Calculated properties

Compound  Space group  Method  E_form [eV atom⁻¹]
RhIrBe2  Fm-3m, #225  r2SCAN  -0.6
KAlTe2  I4/mcm  HSEsol  -0.9
TiNbSi  Pnma, #62  r2SCAN  -0.7
Ba2Ce2U3O11  R-3m, #166  r²SCAN+U  -3.5
Na3AgCoO4  P1, #1  r2SCAN  -1.2
LiHCl2  P-42_1m, #113  optB86b-vdW  -1.3
Li2PdCl4  Cmce, #64  HSE06  -1.4
Tl2HgTe2  Pbam, #55  r²SCAN+rVV10  -0.2